First-principles data

LAK on r2SCAN geometries run on amorphous InGaZnO4 of low density (5.24 g/cm³), Ga atom (bonded to 4 O; 3.31 Å from the defect) at an O vacancy holding one H (charge +1; as H on metal; the missing O was bonded to 2 Ga and 1 Zn; nearest metals Ga at 1.8 Å, Ga at 1.9 Å, Zn at 2.6 Å, Zn at 3.0 Å and Zn at 3.2 Å) (remark: such values missed their lab check; a learned potential made the glass) finished: C_Q (e²qQ/h) of ⁷¹Ga = -5.8 MHz
LAK on r2SCAN geometries run on amorphous In-Ga-Zn oxide (In:Ga:Zn = 1:1:2), Ga atom (bonded to 4 O at 1.80 to 1.92 Å), defect-free, quenched sample 4 (remark: such values missed their lab check; a learned potential made the glass) finished: C_Q (e²qQ/h) of ⁷¹Ga = 17.3 MHz
HSE06 on r2SCAN geometries run on amorphous In-Ga-Zn-O (In:Ga:Zn = 1:3:2), Ga atom (bonded to 4 O at 1.80 to 1.87 Å), quenched structure 4, no defects (remark: such values missed their lab check; a learned potential made the glass) finished: C_Q (e²qQ/h) of ⁷¹Ga = -11.1 MHz
r2SCAN with semicore states run on a-Ga2O3, Ga atom (bonded to 4 O at 1.81 to 1.90 Å) (the higher in coupling of 2 such), quenched structure 1, no defects (remark: such values missed their lab check; a learned potential made the glass) finished: C_Q (e²qQ/h) of ⁷¹Ga = 24.2 MHz
HSE06 on r2SCAN geometries run on amorphous In-Ga-Zn-O (In:Ga:Zn = 4:2:3), Ga atom (bonded to 4 O; 3.98 Å from the defect) at interstitial H (charge +1; as a hydroxyl; nearest metals Zn at 2.5 Å, Zn at 2.5 Å, In at 2.5 Å, Ga at 2.8 Å and Ga at 2.8 Å) (remark: such values missed their lab check; a learned potential made the glass) finished: C_Q (e²qQ/h) of ⁷¹Ga = 17.0 MHz
HSE06 on r2SCAN geometries run on amorphous In-Ga-Zn-O (In:Ga:Zn = 1:4:1), Ga atom (bonded to 5 O; 3.74 Å from the defect) at an O vacancy holding one H (charge -1; as H on metal; the missing O was bonded to 3 Ga; nearest metals Ga at 1.5 Å, Ga at 1.6 Å, Ga at 2.1 Å, Ga at 2.7 Å and Ga at 3.4 Å) (remark: such values missed their lab check; a learned potential made the glass; metals trap two of the electrons, and in HSE06 such forms are almost never as stable as charge +1) finished: C_Q (e²qQ/h) of ⁷¹Ga = 16.6 MHz
HSE06 on r2SCAN geometries run on amorphous In-Ga-Zn oxide (In:Ga:Zn = 1:3:6), Ga atom (bonded to 4 O; 3.77 Å from the defect) at an O vacancy (charge 0; the missing O was bonded to 1 Ga and 2 Zn; nearest metals Zn at 1.6 Å, Ga at 1.6 Å, Zn at 2.2 Å, Zn at 2.6 Å and Ga at 3.3 Å) (remark: such values missed their lab check; a learned potential made the glass) finished: C_Q (e²qQ/h) of ⁷¹Ga = -20.6 MHz
r2SCAN run on amorphous In-Ga-Zn-O (In:Ga:Zn = 2:2:1), Ga atom (bonded to 4 O at 1.80 to 1.90 Å), quenched structure 4, no defects (remark: such values missed their lab check; a learned potential made the glass) finished: C_Q (e²qQ/h) of ⁷¹Ga = 13.1 MHz, electric field gradient asymmetry parameter = 0.75
r2SCAN run on non-crystalline In-Ga oxide of metal composition In:Ga = 1:1, Ga atom (bonded to 4 O; 3.57 Å from the defect) at interstitial H (charge +1; as a hydroxyl; nearest metals Ga at 2.5 Å, Ga at 2.7 Å, In at 2.7 Å, In at 2.7 Å and Ga at 2.8 Å) (remark: such values missed their lab check; a learned potential made the glass) finished: C_Q (e²qQ/h) of ⁷¹Ga = 15.5 MHz, electric field gradient asymmetry parameter = 0.57
r2SCAN run on amorphous In-Ga-Zn oxide (In:Ga:Zn = 3:1:2), Ga atom (bonded to 4 O at 1.82 to 1.87 Å) (the lower in coupling of 2 such), defect-free, quenched sample 5 (remark: such values missed their lab check; a learned potential made the glass) finished: C_Q (e²qQ/h) of ⁷¹Ga = -9.4 MHz, electric field gradient asymmetry parameter = 0.45
HSE06 on r2SCAN geometries run on non-crystalline In-Ga oxide of metal composition In:Ga = 1:2, Ga atom (bonded to 5 O; 3.90 Å from the defect) at interstitial H (charge -1; as H on metal; nearest metals Ga at 1.5 Å, Ga at 2.2 Å, Ga at 2.8 Å, Ga at 3.1 Å and Ga at 3.7 Å) (remark: such values missed their lab check; a learned potential made the glass; usually not the lowest form at this charge; includes a lasting rearrangement of the glass) finished: C_Q (e²qQ/h) of ⁷¹Ga = -20.9 MHz
r2SCAN run on amorphous In-Ga oxide (In:Ga = 1:5), Ga atom (bonded to 5 O; 3.55 Å from the defect) at interstitial H (charge -1; as a hydroxyl; nearest metals Ga at 2.4 Å, Ga at 2.7 Å, In at 2.7 Å, Ga at 2.9 Å and Ga at 3.6 Å) (remark: such values missed their lab check; a learned potential made the glass; metals trap two of the electrons, and in HSE06 such forms are almost never as stable as charge +1; includes a lasting rearrangement of the glass) finished: C_Q (e²qQ/h) of ⁷¹Ga = -10.5 MHz, electric field gradient asymmetry parameter = 0.73
r2SCAN run on amorphous In-Ga-Zn-O (In:Ga:Zn = 10:1:1), Ga atom (with a share of the trapped electrons; neighbours O at 1.84, 1.85 and 1.94 Å; nearest metal In at 2.81 Å; 2.66 Å from the defect) at interstitial H (charge -1; as a hydroxyl; nearest metals In at 2.6 Å, Ga at 2.7 Å, In at 2.7 Å, In at 2.7 Å and In at 2.8 Å) (remark: such values missed their lab check; a learned potential made the glass; it may ionize in a larger cell; metals trap two of the electrons, and in HSE06 such forms are almost never as stable as charge +1) finished: C_Q (e²qQ/h) of ⁷¹Ga = -18.3 MHz, electric field gradient asymmetry parameter = 0.55
HSE06 on r2SCAN geometries run on amorphous In-Ga-Zn-O (In:Ga:Zn = 2:1:2), Ga atom (with a share of the trapped electrons; neighbours O at 1.86, 1.90 and 1.92 Å; nearest metal In at 2.59 Å; 2.45 Å from the defect) at interstitial H (charge -1; as a hydroxyl; nearest metals Zn at 2.3 Å, Ga at 2.5 Å, Ga at 2.5 Å, Zn at 2.6 Å and Zn at 2.8 Å) (remark: such values missed their lab check; a learned potential made the glass; metals trap two of the electrons, and in HSE06 such forms are almost never as stable as charge +1) finished: C_Q (e²qQ/h) of ⁷¹Ga = -11.6 MHz, electric field gradient asymmetry parameter = 0.46
LAK on r2SCAN geometries run on non-crystalline Ga-Zn oxide of metal composition Ga:Zn = 5:1, Ga atom (with a share of the trapped electrons; neighbours O at 1.91, 1.96 and 1.99 Å; nearest metal Ga at 2.80 Å; 1.75 Å from the defect) at an O vacancy (charge 0; the missing O was bonded to 2 Ga and 2 Zn; nearest metals Ga at 1.5 Å, Ga at 1.7 Å, Zn at 2.5 Å, Zn at 2.6 Å and Ga at 3.3 Å) (remark: such values missed their lab check; a learned potential made the glass) finished: C_Q (e²qQ/h) of ⁷¹Ga = -26.2 MHz, electric field gradient asymmetry parameter = 0.57
LAK on r2SCAN geometries run on non-crystalline Ga-Zn oxide of metal composition Ga:Zn = 2:1, Ga atom (bonded to 5 O at 1.90 to 1.99 Å), quenched structure 1, no defects (remark: such values missed their lab check; a learned potential made the glass) finished: C_Q (e²qQ/h) of ⁷¹Ga = -14.3 MHz